- Si(100)-(2×1)-H phase with all dimers doubly occupied as H–Si–Si–H, band of the umbrella of CH3 bonded to Al (2 modes per cell) at the reacting site after the step Si-H* + AlMe3 → Si-AlMe2* + CH4, simulation cell of 1.2 nm²: rev-vdW-DF2 (remark: the product may have lower forms) harmonic wavenumber (intensity-weighted mean) 1173 cm-1
- (101) facet of SiO2 (α-cristobalite) terminated by NH2 at an areal density of 4.9 nm⁻², band of the antisymmetric deformation of CH3 bonded to Si (6 modes per cell) at the reacting site after the step N-H* + SiMe3(NMe2) → N-SiMe3* + HNMe2, simulation cell of 1.6 nm²: DFT (PBEsol) (remark: such values missed their lab check in r2SCAN+rVV10; one of several forms of this termination; the product may have lower forms) harmonic wavenumber (intensity-weighted mean) 1385 cm-1